DFT results

MnPt<sub>2</sub>Se<sub>6</sub> in P-31m; DFT-r2SCAN; shear modulus 16 GPa; Young's modulus 40 GPa
Zr<sub>6</sub>Ni<sub>2</sub>N in C2/m; DFT-r2SCAN; net magnetic moment 0.00 μB per atom
CuFe<sub>2</sub>GaTe<sub>4</sub> in I-42m; DFT-HSE06; formation energy -0.40 eV per atom
(121) perovskite CaNbO<sub>3</sub> surface; DFT-r2SCAN; work function 2.97 eV
(001) PbCl2-type BaCl<sub>2</sub> surface; DFT-r2SCAN; surface energy 0.31 J/m²
KCuNb<sub>3</sub>O<sub>9</sub> in Pnc2; r2SCAN+U; calculated band gap 1.89 eV
MnPt<sub>2</sub> in I4<sub>1</sub>/amd; DFT-r2SCAN; volume 14.9 Å³ per atom
CeHf3O8 in P-1; DFT-r2SCAN; volume 12.2 Å³ per atom
ordered Ga<sub>0.125</sub>Al<sub>0.875</sub>N in Cm; DFT-r2SCAN; density 3.65 g/cm³; energy above competing phases 3 meV/atom; cohesive energy 5.65 eV/atom
(211) cubic antiperovskite Ca<sub>3</sub>SbN surface; DFT-r2SCAN; surface energy 1.07 J/m²
Cu2ZnSe2S in Cmc21; DFT-r2SCAN; formation energy -0.39 eV per atom
Mg2CdO3 in P-3m1; derived from AFQMC on cohesion (with the RPA's size correction); correlation contribution to the cohesive energy 1.62 eV per atom